We ran PET-OMat-S (machine-learned potential) on CaTi2O4 (Cmcm) (-0.8% uniaxial strain along [010]) and found that its E_strained − E_unstrained is 0.396 meV per atom and its stress along the uniaxial loading direction (positive for tension) is -1.536 GPa.